clean, 2×1-reconstructed (001) face of silicon, band of the symmetric Si-H stretch of SiH2 bonded to Si (one mode per cell) at the reacting site after the step Si2H6(g) → Si2H5* + H* (at the two atoms of one dimer (bare Si and bare Ge)), supercell cross-section 2.4 nm²
functional: PBEsol
remark: the product may have lower forms
harmonic wavenumber: 2081 cm^-1

hydroxylated (101) face of α-cristobalite SiO$_2$ with 4.9 OH nm⁻² present as single silanols, band of the bend of CH bonded to two C and Hf (mixed with the Si-O stretch of OH bonded to Si; the 5th highest in wavenumber of 6 such; 2 modes per cell) at the reacting site after the step O-H* + HfCp(NMe2)3 → O-Hf(C5H5)(NMe2)2* + HNMe2, supercell cross-section 1.6 nm²
functional: r2SCAN+rVV10
remark: such values missed their lab check in r2SCAN+rVV10; the product may have lower forms
harmonic vibrational frequency (intensity-weighted average): 909 cm^-1

(11$\bar{2}$0)-oriented 4H-SiC with hydrogen surface termination outside the reaction site, band of the Si-H stretch of SiH bonded to three C (mixed with the Si-H stretch of SiH3 bonded to C; the lower in wavenumber of 2 such; 2 modes per cell) at the reacting site after the step SiH4(g) → SiH3* + H* (at two bonded surface atoms (bare Si and bare C)), supercell cross-section 1.1 nm²
functional: r2SCAN+rVV10
remark: the product may have lower forms
harmonic vibrational frequency (intensity-weighted average): 2161 cm^-1
anharmonic wavenumber ν̃_anh (Morse approximation): 2082 cm^-1
ν̃_harm with H replaced by ²H: 1551 cm^-1

β-Si3N4(0001) with 6.0 NH2 and 6.0 NH per nm², band of the Si-N stretch of NH2 bonded to Si (mixed with the motion of the slab's own bonds; rock of NH2 bonded to Si; one mode per cell) at the reacting site after the step N-MoF5* + N2H4 → N-MoF4(NHNH2)* + HF (earlier: MoF6 binds at N-H and loses F as HF; one surface proton had also moved), 1.5 nm² cell
functional: r2SCAN+rVV10
remark: such values missed their lab check in r2SCAN+rVV10; the product may have lower forms
harmonic wavenumber: 900 cm^-1
ν̃_harm with H replaced by ²H: 845 cm^-1

alpha-Al$_2$O$_3$ (space group R$\bar{3}$c), defect pair of a substitutional fluorine impurity at the oxygen site and a hydrogen interstitial, charge 0, C1 symmetry, local vibrational mode: the 3rd highest of 3
functional: RPBE at r2SCAN's lattice
harmonic frequency calculated in the 80-atom host supercell with one k-point: 1014 cm^-1

hydroxylated m-HfO$_2$($\bar{1}$11) with 2.3 terminal and 2.3 bridging OH groups per nm², band of the symmetric C-H stretch of CH3 bonded to Si (the higher in wavenumber of 2 such; one mode per cell) at the reacting site after the step O-H* + SiMe2(NMe2)2 → O-SiMe2(NMe2)* + HNMe2, supercell cross-section 1.3 nm²
functional: r2SCAN+rVV10
remark: such values missed their lab check in r2SCAN+rVV10; the product may have lower forms
harmonic wavenumber: 3011 cm^-1
anharmonic wavenumber ν̃_anh (Morse approximation): 2884 cm^-1
ν̃_harm with H replaced by ²H: 2164 cm^-1

Si0.5Ge0.5(100), with OH on each dimer's Si and H on its Ge, on alternate sides of the row, band of the bend of OH bonded to Si (mixed with the motion of the slab's own bonds; Si-O stretch of OH bonded to Si; 3 modes per cell), 1.2 nm² cell
functional: r2SCAN+rVV10
remark: one random arrangement of the alloy
harmonic vibrational frequency (intensity-weighted average): 887 cm^-1
ν̃_harm with H replaced by ²H: 745 cm^-1

HfZrO$_4$ (space group Pc), defect pair of a substitutional tantalum impurity at the hafnium site and a hydrogen interstitial, polar orthorhombic phase, Hf and Zr in alternate (001) planes, charge 0, C1 symmetry, local vibrational mode: the 3rd highest of 3
functional: HSE06 at r2SCAN's lattice
harmonic wavenumber: 1199 cm^-1